## gaseous IrH(Me-amd)(CH3O)(CO)2, Me-amd: N,N'-dimethylacetamidinate
ωB97X-D3(BJ) results
remark: a species has a lower, rearranged form
dipole moment: 2.25 D